PBEsol predicts that titanium on the strontium site (TiSr) in scheelite-type strontium molybdate(VI) [I4₁/a, tetragonal] (sublattice concentration 1/8) has a net spin moment of the cell of 2 μB. r2SCAN predicts that the ordered Y₂AgIn₀.₅Ga₀.₅ (11-20) surface [R-3m, rhombohedral] (thickness t = 12.8 Å) has a density of states within about 0.2 eV of the Fermi level of 0.651 states/eV per atom. vdW-DF-C09 gives LiCdInSe3 [Cm] (remark: doubtful) a hole mass (harmonic mean over directions) of 0.390 m_e. r2SCAN predicts that the (101) surface of Y5AgIn4 [P4/mmm] (10.5 Å film) has a mean distance to the nearest neighbour of 3.130 Å, a distance between the film's outermost nuclei of 9.784 Å and a shortest distance between two atoms of 2.979 Å.